Computed values

compound  system  functional  remark  infrared intensity per cell of a single line as high as the gain peak [km/mol]
β-Si<sub>3</sub>N<sub>4</sub>(0001) with surface densities of 6.0 nm⁻² for NH<sub>2</sub> and 6.0 nm⁻² for NH  gain peak (mostly the scissor of NH2 bonded to Hf) in the infrared difference spectrum (after less before, reacting groups only, field normal to the surface, 20 cm-1 line width) of the step N-Hf(NH2)(NEtMe)2* + NH3 → N-Hf(NH2)2(NEtMe)* + HNEtMe (earlier: Hf(NEtMe)4 binds at N-H and loses NEtMe as HNEtMe, then NH3 replaces the grafted group's NEtMe with NH2, releasing HNEtMe), simulation cell of 1.5 nm²  r2SCAN+rVV10  not checked against measurements; the product may have lower forms  21
SiO<sub>2</sub>(101) (α-cristobalite, 4.9 NH<sub>2</sub>/nm²)  gain peak (mostly the antisymmetric N-H stretch of weakly hydrogen-bonded NH2 bonded to Hf and Si) in the infrared difference spectrum (after less before, reacting groups only, field normal to the surface, 20 cm-1 line width) of the step N-H* + HfCl4 → N-HfCl3* + HCl, simulation cell of 1.6 nm²  r2SCAN+rVV10  not checked against measurements; one of several forms of this termination; the product may have lower forms  22